DFT results

crystal, symmetry, functional, remark, result
trigonal intermetallic K7NaBaCu, P-3m1, DFT-r2SCAN, -, D_calc 1.31 g cm⁻³; signed distance to the hull of all other phases (positive above) 16 meV per atom; cohesive energy of the solid 1.29 eV per atom; D(EF) 0.70 per eV per atom
LiEuF3, P63/mmc, r2SCAN+rVV10, -, volume per atom 14.5 Å^3/atom
Ag2LaLuS4, P-1, DFT-r2SCAN, -, total magnetic moment per atom 0.00 μB per atom
2H-TaTe2, P63/mmc, r2SCAN+rVV10, the magnetic order is undecided, largest site-resolved magnetic moment 0.45 Bohr magnetons; spin polarization ratio at the Fermi energy (absolute value) 0.0 %